ScBiO$_3$ (space group I4/mcm) by GGA-PBEsol -> average DOS within approximately ±0.2 eV of the Fermi level 0.543 states/eV per atom
Cu$_4$Ag$_2$GaSn (space group Amm2), -1% isotropic strain within the (010) plane by r²SCAN -> average DOS within approximately ±0.2 eV of the Fermi level 0.253 states/eV per atom, strain energy 0.748 meV per atom, average in-plane stress (σ$_{xx}$ + σ$_{yy}$)/2 (tensile > 0) -0.625 GPa
Ti$_3$Hf$_2$C$_2$N$_3$ (space group Imm2), +1% isotropic strain within the (001) plane by r²SCAN -> average DOS within approximately ±0.2 eV of the Fermi level 0.329 states/eV per atom, strain energy 3.779 meV per atom, average in-plane stress (σ$_{xx}$ + σ$_{yy}$)/2 (tensile > 0) 5.867 GPa
PbGe$_3$ (space group P3m1), using the SnGe$_3$ cell parameters by rSCAN -> average DOS within approximately ±0.2 eV of the Fermi level 0.130 states/eV per atom
In$_5$Bi$_3$ (space group R3m) by PBE+D3 -> average DOS within approximately ±0.2 eV of the Fermi level 0.487 states/eV per atom
WNbS$_3$Te (space group P3m1) by r²SCAN -> average DOS within approximately ±0.2 eV of the Fermi level 0.611 states/eV per atom
Sr (space group Im-3m) by r²SCAN -> average DOS within approximately ±0.2 eV of the Fermi level 1.477 states/eV per atom, Fermi velocity averaged over the Fermi surface 2.979 10⁵ m/s, Hill shear modulus 3.32 GPa, aggregate Young's modulus Y (VRH) 9.02 GPa, elastic constant C$_{11}$ 11.00 GPa, elastic constant C$_{12}$ 10.52 GPa [lab value: Sr (fcc, Fm-3m): shear modulus 6.08 GPa (298 K, annealed), Young's modulus 15.7 GPa (300 K, annealed)]
W$_2$AuAl$_5$ (space group P4/mmm), +1.5% isotropic strain within the (001) plane by optB88-vdW (remark: doubtful) -> average DOS within approximately ±0.2 eV of the Fermi level 0.189 states/eV per atom